With r2SCAN+rVV10, we obtain for B5Se2S3 [R-3m] a shear modulus G of 44 GPa and a Young modulus of 106 GPa. Calculations on Ga₄As₃N [P4̄3m, No. 215] with DFT (r2SCAN) yield a shear modulus G of 52 GPa and a Young modulus of 131 GPa. With DFT (r2SCAN), we obtain for Mg₉S₈Cl₁₄ [P1̄, No. 2] a shear modulus G of 10 GPa and a Young modulus of 26 GPa. With DFT (r2SCAN), we obtain for LiMgOF [P4/mmm, No. 123] a shear modulus G of 96 GPa and a Young modulus of 228 GPa. With r2SCAN+rVV10, we obtain for wurtzite CuI [P63mc] a shear modulus G of 16 GPa and a Young modulus of 42 GPa. With DFT (r2SCAN), we obtain for RbHf2Zr2N5 [R3m] a shear modulus G of 102 GPa and a Young modulus of 257 GPa. Calculations on V₃Ge₂Si₄ [C222, No. 21] with DFT (r2SCAN) yield a shear modulus G of 145 GPa and a Young modulus of 340 GPa. Calculations on ZrTa₈S [P4/nmm, No. 129] with DFT (r2SCAN) yield a shear modulus G of 57 GPa and a Young modulus of 148 GPa. Calculations on Bi(TeO₃)I [P2₁/c, No. 14] with r2SCAN+D4 yield a shear modulus G of 15 GPa and a Young modulus of 37 GPa. With DFT (r2SCAN), we obtain for Mg₃Sc₅N₇ [R3m, No. 160] a shear modulus G of 108 GPa and a Young modulus of 263 GPa. Calculations on CuMg8Mn7O24 [P-1] with r2SCAN+U yield a shear modulus G of 98 GPa and a Young modulus of 249 GPa. With DFT (r2SCAN), we obtain for Ti₂GaGe₂Sb [Cmcm, No. 63] a shear modulus G of 80 GPa and a Young modulus of 194 GPa.